crystal	space group	functional	result	expt.
Y<sub>3</sub>NiAlS<sub>7</sub>	P6<sub>3</sub>	DFT-r2SCAN	maximum sphere-projected spin moment 1.37 μB; average spin splitting in the highest 1 eV of occupied states 0.021 eV; splitting between spin-up and spin-down bands averaged over the bottom 1 eV of empty states 0.010 eV; total energy of the lowest non-AM ordering minus that of the lowest AM ordering -0.5 meV per magnetic atom	-
VCoTe₄	P2/m	r2SCAN+rVV10	maximum sphere-projected spin moment 1.70 μB	-
CrRe2O8	C2/m	r2SCAN+U+rVV10	maximum sphere-projected spin moment 2.84 μB	-
VPd<sub>6</sub>Cu<sub>2</sub>	C2/m	DFT-r2SCAN	maximum sphere-projected spin moment 1.32 μB	-
ZnMnAl<sub>4</sub>Se<sub>8</sub>	P-4	r2SCAN+rVV10	maximum sphere-projected spin moment 4.27 μB	-
Gd(SeO<sub>3</sub>)Cl	Pnma	DFT-r2SCAN	maximum sphere-projected spin moment 6.85 μB; average spin splitting in the highest 1 eV of occupied states 0.007 eV; splitting between spin-up and spin-down bands averaged over the bottom 1 eV of empty states 0.004 eV; total energy of the lowest non-AM ordering minus that of the lowest AM ordering 0.0 meV per magnetic atom	-
Pa<sub>2</sub>Br<sub>8</sub>F	Immm	r2SCAN+rVV10	maximum sphere-projected spin moment 0.45 μB	-
Sc<sub>5</sub>Rh	C2/m	DFT-r2SCAN	maximum sphere-projected spin moment 0.43 μB	-
SrAg<sub>2</sub>F<sub>6</sub>	P2<sub>1</sub>/m	DFT-r2SCAN	maximum sphere-projected spin moment 0.52 μB	-
La<sub>2</sub>Co<sub>2</sub>AlC	Immm	DFT-r2SCAN	maximum sphere-projected spin moment 0.72 μB	-
NaCr<sub>3</sub>O<sub>8</sub>	C2/m	r2SCAN+U	maximum sphere-projected spin moment 2.32 μB	-
ZrRu<sub>3</sub>B<sub>2</sub>	P6/mmm	DFT-r2SCAN	maximum sphere-projected spin moment 0.15 μB	-
K<sub>3</sub>NaOs<sub>2</sub>O<sub>9</sub>	P6<sub>3</sub>/mmc	DFT-r2SCAN	maximum sphere-projected spin moment 0.35 μB; total energy of the lowest non-AM ordering minus that of the lowest AM ordering -89 meV per magnetic atom	-
NaCoZr<sub>2</sub>F<sub>11</sub>	C2/m	r2SCAN+U	maximum sphere-projected spin moment 2.66 μB	-
Fe2VBr8	C2/m	r2SCAN+U+rVV10	maximum sphere-projected spin moment 3.81 μB	-
güggenite (Cu<sub>2</sub>MgO<sub>3</sub>)	-	DFT-r2SCAN	maximum sphere-projected spin moment 0.56 μB; total energy of the lowest non-AM ordering minus that of the lowest AM ordering -116 meV per magnetic atom	ordered moment 0.32 μB (for Cu, very low temperature)
Co3SnN	Fd-3m	DFT-r2SCAN	maximum sphere-projected spin moment 0.82 μB; total energy of the lowest non-AM ordering minus that of the lowest AM ordering -44 meV per magnetic atom	-
Y<sub>2</sub>VPt<sub>3</sub>Si<sub>4</sub>	P-4m2	DFT-r2SCAN	maximum sphere-projected spin moment 1.85 μB	-
Rb<sub>3</sub>NaIr<sub>2</sub>O<sub>8</sub>	C2/m	DFT-r2SCAN	maximum sphere-projected spin moment 0.31 μB	-
MnTaVO<sub>6</sub>	P-31c	r2SCAN+U	maximum sphere-projected spin moment 4.20 μB; average spin splitting in the highest 1 eV of occupied states 0.008 eV; splitting between spin-up and spin-down bands averaged over the bottom 1 eV of empty states 0.015 eV; total energy of the lowest non-AM ordering minus that of the lowest AM ordering 1.7 meV per magnetic atom	-
MgFe<sub>4</sub>Ge<sub>6</sub>	I-42m	DFT-r2SCAN	maximum sphere-projected spin moment 1.58 μB; total energy of the lowest non-AM ordering minus that of the lowest AM ordering -39 meV per magnetic atom	-
V3FeRh2	Cmmm	DFT-r2SCAN	maximum sphere-projected spin moment 2.17 μB	-
Mg3VO4	Cmmm	r2SCAN+U	maximum sphere-projected spin moment 2.20 μB	-
CeAgSi<sub>2</sub>	Cmcm	DFT-r2SCAN	maximum sphere-projected spin moment 0.88 μB	-